Computed values

Sc4SbTe3 (Cmmm) by hybrid DFT (HSE06) (remark: doubtful: it includes the strain energy of another functional's geometry) => energy relative to the I4/mmm order 0.226 meV/atom
BiCa4Te2Br (P2) by r2SCANh (remark: doubtful: it includes the strain energy of another functional's geometry) => energy relative to the I4/mmm order 8.937 meV/atom
La4Bi3Te (P2/c) by DFT-LDA (remark: doubtful: it includes the strain energy of another functional's geometry) => energy relative to the I4/mmm order 1.666 meV/atom
ULi3O4 (Pmmm) by hybrid DFT (HSE06) (remark: doubtful: it includes the strain energy of another functional's geometry) => energy relative to the I4/mmm order 183.1 meV/atom
In4Rh6NbTi (Cmmm) by hybrid DFT (HSE06) (remark: doubtful: it includes the strain energy of another functional's geometry) => energy relative to the I4/mmm order 3.563 meV/atom
AgCdY10 (Cmmm) by PET-MAD-S 1.6 (machine-learned potential) => energy relative to the I4/mmm order 0.113 meV/atom
BiSc4Se3 (P2/c) by DFT-LDA (remark: doubtful: it includes the strain energy of another functional's geometry) => energy relative to the I4/mmm order -26.41 meV/atom
GaCu3Pd4 (Pmmm) by DFT (r2SCAN) (remark: doubtful: it includes the strain energy of another functional's geometry) => energy relative to the I4/mmm order 13.82 meV/atom
Sc6Cu4AlIn (Cmmm) by PET-OMat-S (machine-learned potential) => energy relative to the I4/mmm order -3.213 meV/atom
LaNaCs2Br2Cl4 (P4/mmm), P4/mmm ordered phase, 33% dissimilar pairs by DFT-LDA (remark: doubtful: it includes the strain energy of another functional's geometry) => energy relative to the I4/mmm order 45.80 meV/atom
Mn3Co4Al (Cmmm), Cmmm order with 33% unlike pairs by PET-OMat-S (machine-learned potential) => energy relative to the I4/mmm order 6.198 meV/atom
Cd3SnSe4 (Pmmm) by PET-OMat-S (machine-learned potential) => energy relative to the I4/mmm order 1.798 meV/atom
ordered In0.25Al0.75As (Pmmm) by hybrid DFT (HSE06) (remark: doubtful: it includes the strain energy of another functional's geometry) => energy relative to the I4/mmm order -8.633 meV/atom
Sn2CdS3 (Cmcm) by DFT-LDA (remark: doubtful: it includes the strain energy of another functional's geometry) => energy relative to the I4/mmm order -4.740 meV/atom
Sc4SiSe2S (Cmmm) by DFT-LDA (remark: doubtful: it includes the strain energy of another functional's geometry) => energy relative to the I4/mmm order 14.79 meV/atom
Pb2AcNaS4 (F222) by DFT (r2SCAN) => energy relative to the I4/mmm order 19.00 meV/atom
Ca4Zn2N2BiSb (P4/mmm), P4/mmm ordered phase, 100% dissimilar pairs by hybrid DFT (HSE06) (remark: doubtful: it includes the strain energy of another functional's geometry) => energy relative to the I4/mmm order -0.887 meV/atom
HfTa3O8 (Pmmm) by DFT (r2SCAN) => energy relative to the I4/mmm order 0.375 meV/atom
Mg4Pd3Cu (Pmmm) by hybrid DFT (HSE06) (remark: doubtful: it includes the strain energy of another functional's geometry) => energy relative to the I4/mmm order -0.588 meV/atom
Al3Ru4Mo (Cmmm), Cmmm ordered phase, 33% dissimilar pairs by SCAN+rVV10 (remark: doubtful: it includes the strain energy of another functional's geometry) => energy relative to the I4/mmm order 16.19 meV/atom
Sn2CdPbSe4 (P2) by DFT (PBEsol) => energy relative to the I4/mmm order 2.605 meV/atom
SnCdPb2Te4 (Cmme) by BEEF-vdW (remark: doubtful: it includes the strain energy of another functional's geometry) => energy relative to the I4/mmm order -7.908 meV/atom
PdMoNb6 (Cmmm) by PET-OMAD-S (machine-learned potential) => energy relative to the I4/mmm order -36.00 meV/atom
ordered Ta3W0.5Mo0.5 (Pmmm) by MACE-MPA-0 (machine-learned potential) => energy relative to the I4/mmm order -1.377 meV/atom